Calculated properties

Q: What does r2SCAN give for Al4Ni3Cr14B14 in Cmmm, no. 65?
A: The theoretical density is 6.13 g/cm3, the energy relative to the most stable decomposition products is 6 meV atom⁻¹, the cohesive energy E_c is 5.14 eV atom⁻¹ and the DOS at the Fermi level is 0.42 per eV per atom.